1. single Ag_Ir defect on a site 2.2 Å under the stepped (211) surface of Ir: rev-vdW-DF2 (remark: this method missed its lab check on pure metals) E_sub (Ag replacing Ir, solid Ag and Ir as references) 1.22 eV, seg. energy (ref. like site at depth 4.6 Å, negative favors this site) -0.33 eV
2. one arsenic atom incorporated on the nickel sublattice of NiSi at 0.5 Å below the Ni/Si-terminated (111) face, shortest axis b, longest axis c, arsenic relaxes out of the lattice site: RPBE on rescaled rev-vdW-DF2 geometries (remark: the same calculation in rev-vdW-DF2 missed its lab check on pure metals) formation energy of substitutional As on the Ni site relative to AsH3(g) − 3/2 H2(g) and ferromagnetic Ni(s) 0.31 eV
3. substitutional Ru at the Co site 4.1 Å below the Al/Co-terminated CoAl(110) surface: r2SCAN+rVV10 on rescaled rev-vdW-DF2 geometries (remark: the same calculation in rev-vdW-DF2 missed its lab check on pure metals; the slab may have a lower magnetic state) E_sub (Ru from Ru(s), Co to FM Co(s)) -0.33 eV
4. S in place of one Pd atom 3.9 Å below the Pd(100) surface: r2SCAN+rVV10 on rescaled rev-vdW-DF2 geometries (remark: the same calculation in rev-vdW-DF2 missed its lab check on pure metals) S-for-Pd substitutional energy with μ(S) = E(H2S, gas) − E(H2, gas) and μ(Pd) = E(solid Pd) per atom -0.03 eV
5. Cu_Al in the outermost atomic layer of Al(111): rev-vdW-DF2 (remark: this method missed its lab check on pure metals) E_sub (Cu replacing Al, solid Cu and Al as references) -0.02 eV, seg. energy (ref. like site at depth 4.7 Å, negative favors this site) 0.05 eV
6. indium incorporated at one Al lattice site 1.1 Å beneath the Al3Ti(110) surface (Al-terminated): RPBE on rescaled rev-vdW-DF2 geometries (remark: the same calculation in rev-vdW-DF2 missed its lab check on pure metals) substitutional impurity formation energy (μ_In set by gaseous InH3 minus 3/2 H2, μ_Al by bulk solid Al) -1.18 eV
7. B_Zr defect 4.6 Å beneath the Si-terminated (021) surface of ZrSi2, axes c < a < b, B relaxes off the site: BEEF-vdW on rescaled rev-vdW-DF2 geometries (remark: the same calculation in rev-vdW-DF2 missed its lab check on pure metals; a host atom moved far off its site; metastable, as the impurity lies lower away from the site) substitutional impurity formation energy (μ_B set by gaseous BH3 minus 3/2 H2, μ_Zr by bulk solid Zr) 4.63 eV
8. substitutional In at a top-layer Al site of the Al-terminated γ-TiAl(110) surface, Miller indices refer to the four-atom cell: rev-vdW-DF2 (remark: this method missed its lab check on pure metals) substitutional impurity formation energy (μ_In set by gaseous InH3 minus 3/2 H2, μ_Al by bulk solid Al) -2.18 eV, seg. energy (ref. like site at depth 5.5 Å, negative favors this site) -0.67 eV
9. Sb in place of one Si atom in the top plane of the Co/Si-terminated CoSi(100) surface: rev-vdW-DF2 (remark: this method missed its lab check on pure metals; the clean slab may be magnetic) substitutional impurity formation energy (μ_Sb set by gaseous SbH3 minus 3/2 H2, μ_Si by bulk solid Si) -1.57 eV
10. substitutional S on the Ni site 0.7 Å below the Ni-terminated δ-Ni2Si(100) surface, shortest axis b, longest axis c, sulfur relaxes out of the lattice site: BEEF-vdW on rescaled rev-vdW-DF2 geometries (remark: the same calculation in rev-vdW-DF2 missed its lab check on pure metals; the clean slab may be magnetic; run without spin, though it may be magnetic; metastable, as the impurity lies lower away from the site) ΔE_subst with H2S(g) → S + H2(g) as the S source and ferromagnetic Ni(s) as the Ni sink 0.03 eV
11. Si in place of one Co atom 0.7 Å below the Si-terminated CoSi2(111) surface: r2SCAN+rVV10 on rescaled rev-vdW-DF2 geometries (remark: the same calculation in rev-vdW-DF2 missed its lab check on pure metals; the thin clean slab is slightly more stable with its upper planes slid) E_sub (Si from Si(s), Co to FM Co(s)) 0.78 eV, seg. energy (ref. like site at depth 3.8 Å, negative favors this site) -0.92 eV
12. Ta in place of one Nb atom 4.1 Å below the Si-terminated NbSi2(10-12) surface: BEEF-vdW on rescaled rev-vdW-DF2 geometries (remark: the same calculation in rev-vdW-DF2 missed its lab check on pure metals) E_sub (Ta replacing Nb, solid Ta and Nb as references) 0.21 eV